[rev-vdW-DF2 + harmonic transition-state theory] outward diffusion of O at the Al/Ru-terminated RuAl(110) surface, the most weakly bound atom of an adsorbed layer of 5.3 O atoms/nm² (4 per cell), with the others left on the surface, from its most stable site 2.15 to 4.3 Å deep to that up to 2.15 Å deep (remark: not checked against measurements): log₁₀(k/s⁻¹) at 200 °C = 1.5, log₁₀(k/s⁻¹) at 300 °C = 3.5, log₁₀(k/s⁻¹) at 400 °C = 4.9